{"compound": "Mg4Ir10CoNiB4", "space_group": "P4/m", "system": "-1.2% biaxial strain in the (001) plane", "method": "PBEsol", "net magnetic moment μ [Bohr magnetons per atom]": 0.11}